Calculated properties

formula & case & method & remark & common logarithm of an upper bound on the high-pressure-limit rate constant in s⁻¹ at 200 °C & common logarithm of an upper bound on the high-pressure-limit rate constant in s⁻¹ at 300 °C & common logarithm of an upper bound on the high-pressure-limit rate constant in s⁻¹ at 400 °C \\
\hline
the gas-phase reaction AlMeCl2(NH3) → AlMeCl2 + NH3 & - & a collision-limit estimate on ωB97M-V//PBE0-D3(BJ) & not checked against measurements & 3.2 & 5.7 & 7.4 \\
gas-phase reaction LaCp2(NMe2) → LaCp2 + NMe2 & - & a collision-limit estimate on CCSD(T)//PBE0-D3(BJ) & not checked against measurements; a large T1 diagnostic & -18.2 & -11.5 & -6.8 \\
gas-phase reaction RuCl → Ru + Cl & - & a collision-limit estimate on CCSD(T)//PBE0-D3(BJ) & not checked against measurements; spin-orbit coupling is treated only roughly; the program warned about an electronic state & -22.4 & -15.8 & -11.3 \\
gas-phase reaction Y(SiH3)3 → Y(SiH3)2 + SiH3 & - & a collision-limit estimate on ωB97M-V//PBE0-D3(BJ) & not checked against measurements & -9.1 & -4.5 & -1.2 \\
the gas-phase reaction Rh(C5Me5)(chd) → Rh(chd) + C5Me5 & chd: 1,3-cyclohexadiene & a collision-limit estimate on r2SCAN-D4//PBE0-D3(BJ) & not checked against measurements; a structure keeps a stray imaginary mode & -26.2 & -18.0 & -12.2 \\
gas-phase reaction [Y(NMe2)3]2 → 2 Y(NMe2)3 & - & a collision-limit estimate on ωB97M-V//PBE0-D3(BJ) & not checked against measurements & -8.7 & -3.8 & -0.5 \\
the gas-phase reaction Cu(OEt) → Cu + OEt & - & a collision-limit estimate on CCSD(T)//PBE0-D3(BJ) & not checked against measurements; the program warned about an electronic state & -12.9 & -7.8 & -4.2 \\
gas-phase reaction HfCl3(OPh) → HfCl3 + OPh & - & a collision-limit estimate on ωB97M(2)//PBE0-D3(BJ) & not checked against measurements & -30.2 & -21.6 & -15.6 \\
gas-phase reaction In(Me-amd)3 → In(Me-amd)2 + Me-amd & Me-amd: N,N'-dimethylacetamidinato & a collision-limit estimate on ωB97M(2)//PBE0-D3(BJ) & not checked against measurements & -15.9 & -9.5 & -4.9 \\
gas-phase reaction GaMe2(SiCl3) → GaMe2 + SiCl3 & - & a collision-limit estimate on ωB97M-V//PBE0-D3(BJ) & not checked against measurements & -14.8 & -8.9 & -4.8 \\
gas-phase reaction Hf(nPr)(OMe)3 → Hf(OMe)3 + nPr & - & a collision-limit estimate on ωB97M(2)//PBE0-D3(BJ) & not checked against measurements & -13.3 & -7.4 & -3.2 \\
gas-phase reaction AlMeF2 → AlMeF + F & - & a collision-limit estimate on PBE0-D3(BJ) & not checked against measurements & -52.8 & -40.6 & -32.0 \\